Simulation summary

formula & symmetry & method & result & observed \\
\hline
BiAgRb2 & Cmcm & r²SCAN & net spin moment 0.00 Bohr magnetons per atom & - \\
LuBiTe2S & R3m & HSE06 & theoretical direct gap Eg^dir 0.94 eV & - \\
tellurantimony (Sb2Te3) & - & rev-vdW-DF2 & formation energy from the elements -0.12 eV per atom & formation enthalpy -56.5 kJ/mol, or -0.117 eV/atom (rhombohedral, 298 K) \\
FeNa4O4 & P-1 & r²SCAN & theoretical density 2.98 g/cm³; energy relative to the most stable decomposition products -40 meV per atom; cohesive energy 3.89 eV per atom & - \\